Calculated properties

1. amorphous-phase InGaZnO4, O atom (bonded to 1 In and 2 Ga; 2.77 Å from the defect) at an O vacancy holding two H (charge 0; as two H on metals; the missing O was bonded to 1 In, 1 Ga and 1 Zn; nearest metals Ga at 1.8 Å, Zn at 2.2 Å, In at 2.3 Å, Zn at 2.8 Å and Ga at 3.6 Å): r2SCAN (remark: not checked against measurements; a learned potential made the glass; includes a lasting rearrangement of the glass; with the core hole its sign may differ) O 1s binding energy shift in the initial-state approximation, relative to the O mean in the pristine film -0.18 eV, O 1s binding energy shift in the initial-state approximation, relative to the same atom without the defect -0.21 eV